Simulation summary

Calculations on SnGe3SSe3 (Pm) with LDA (remark: without LO-TO splitting) yield a highest zone-center phonon frequency of 293 cm-1.